- Al3Cu (C2/m, #12), (010) surface, 9.8-Å-thick slab: LDA WF 4.30 eV
- CuTiSb (P6_3/mmc, #194), (11-20) surface, 9.0-Å-thick slab: PBE WF 4.19 eV
- Ni2CaP2 (I4/mmm, #139), (100) surface, 5.8-Å-thick slab: r2SCAN WF 3.88 eV
- LiGeSi (R3m, #160), (11-20) surface, 5.8-Å-thick slab: PBEsol+D3(BJ)+SOC WF 4.05 eV
- FeMoP (Pnma, #62), (001) surface, 13.3-Å-thick slab: PBEsol (remark: doubtful) WF 4.34 eV
- Sc2In (P63/mmc), (11-20) surface, 7.6 Å film: PBE WF 3.82 eV
- NiTiSi2, (001) thin film, ca. 10 Å thick, in the ordered crystal's own setting, outermost Ti sites occupied by Ta: PW91 WF 4.08 eV
- GeTiO3, Sb-on-Ge substitution (Sb_Ge) in a sheet, doped with 25% antimony: LDA (remark: doubtful) WF 3.53 eV
- AgYMg (P-62m, #189), (10-10) surface, 6.5-Å-thick slab: optB88-vdW WF 2.67 eV
- Pb2Mo (P6_422, #181), (0001) surface, 12.6-Å-thick slab: PBE (remark: doubtful: the cell's symmetry or starting geometry may have kept it from a lower structure) WF 4.01 eV
- TaC, (110) thin film, ca. 9 Å thick, outermost tantalum exchanged for hafnium: PBEsol WF 3.41 eV
- TiZrGe2Si2 (C2, #5), (100) surface, 8.7-Å-thick slab: PBEsol WF 4.08 eV